DFT results

Q: What does MACE-MPA-0 (machine-learned potential) give for Hf3O in R-3c?
A: The atomic volume is 17.1 Å³/atom.

Task: estimate the HSE06 result for Pb substituting for Tl in Tl2ZrBr6 in R-3 (1 in 8) (remark: doubtful: it includes the strain energy of another functional's geometry).
Answer: substitution energy E_sub 1.57 eV

Q: What does LDA give for Br replacing Cl (Br_Cl) in VH4O2Cl2 in C2/m (substituted fraction x = 1/10) (remark: not the ground state; doubtful: it includes the strain energy of another functional's geometry)?
A: The substitution energy E_sub is 0.40 eV.

Task: estimate the HISS result for vanadium replacing Nb in NbRhCuIn in F-43m (substituted fraction x = 1/8).
Answer: calculated gap between the highest occupied and lowest unoccupied levels 0.197 eV

Task: estimate the r2SCAN+rVV10 result for FeCo4Ni4(001) in I4/mmm (6.9 Å slab).
Answer: mean density of states in a window of roughly ±0.2 eV centred on EF 1.000 states/eV per atom, spin polarisation in the vicinity of the Fermi level -71.21 % and maximum spin magnetic moment on a single atom 3.277 μ_B

Task: estimate the PET-OMat-S (machine-learned potential) result for a neutral P-on-Ga antisite (P_Ga) (site 4 of 5) in Ga5AlPSb5 in P1 (24 atoms per supercell, pure elements as reference).
Answer: defect formation energy 1.67 eV

Q: What does HSE06 give for the (100) surface of LaS2 in Pnma (8.0 Å film)?
A: The electron affinity is 3.80 eV.

Q: What does r2SCAN give for a neutral N interstitial in Au4In in C2/m (30-atom cell)?
A: The mean density of states in a window of roughly ±0.4 eV centred on EF is 0.284 states/eV per atom.

Task: estimate the PBEsol result for LaNiCuSi2 in P4/nmm.
Answer: B0 129 GPa

Q: What does M05-2X give for Ti substituting for W in Ba2WO5 in Pnma (1 in 4)?
A: The calculated gap between the highest occupied and lowest unoccupied levels is 5.237 eV, the total spin moment per cell is 2 μ_B and the maximum spin magnetic moment on a single atom is 0.640 μ_B.

Q: What does LDA give for HfZrBiSb(11-20) in P-3m1 (8.2 Å slab)?
A: The mean density of states in a window of roughly ±0.2 eV centred on EF is 0.757 states/eV per atom.

Task: estimate the HSE06 result for a neutral Ge vacancy (V_Ge) in ordered Ge0.5SiSn0.5C in P63mc (cell size N_atoms = 36).
Answer: mean density of states in a window of roughly ±0.4 eV centred on EF 0.094 states/eV per atom

Q: What does r2SCAN+SOC give for CsCuF3(100) in I4/mcm (12.9 Å slab) (remark: doubtful)?
A: The mean density of states in a window of roughly ±0.2 eV centred on EF is 0.227 states/eV per atom.

Task: estimate the LDA result for the (100) surface of Co3Ni in Pmmn (11.9 Å film) (remark: doubtful: it includes the strain energy of another functional's geometry).
Answer: surface formation energy 2.75 J m⁻²

Q: What does r2SCAN give for RhAgTe4 in P2/m?
A: The separation of the closest pair of atoms is 2.657 Å.

Task: estimate the HSE06 result for Hf replacing Ti (Hf_Ti) (14-fold site) in Ti4Ru5Al in P4/mmm (25% Hf doping).
Answer: mean density of states in a window of roughly ±0.4 eV centred on EF 0.182 states/eV per atom